Crystal & Symmetry & Method & Remark & Result \\
\hline
CuAcSO₆ & P312 & PBEsol & doubtful & orientationally averaged effective hole mass (harmonic average) 5.415 m_e \\
Cd₃MgSTe₃ & Pm & r²SCAN & - & orientationally averaged effective hole mass (harmonic average) 0.318 m_e; maximum phonon frequency at Γ (simulation cell) 307.5 cm-1 \\
Al4BSb5 & Imm2 & N12 & - & orientationally averaged effective hole mass (harmonic average) 0.137 m_e \\
In2AlPTe3 & Cm & r²SCAN & doubtful & orientationally averaged effective hole mass (harmonic average) 0.331 m_e \\
Mg₆S₂Te₃Se & Cm & LDA & - & orientationally averaged effective hole mass (harmonic average) 0.423 m_e \\
AgAuRb₂Te₂ & C2/m & PBEsol & - & orientationally averaged effective hole mass (harmonic average) 0.747 m_e \\
MoNb₂O₈ & Cmm2 & r²SCAN & - & orientationally averaged effective hole mass (harmonic average) 2.255 m_e \\
SnCaC₄N₄S₄ & C2 & PBEsol & - & orientationally averaged effective hole mass (harmonic average) 0.820 m_e; isotropic shear modulus μ (Hill approximation) 16.40 GPa; polycrystalline Young's modulus (Hill) 41.67 GPa; Poisson's ratio (Voigt–Reuss–Hill average) 0.271; longitudinal sound velocity vl (polycrystalline) 4.377 km s⁻¹ \\